Simulation summary

When interstitial Cu in AlSb (F-43m) is calculated with DD-RSH-CAM, the distance from the Cu atom to its nearest neighbour, Al (charge +1) is 2.61 Å.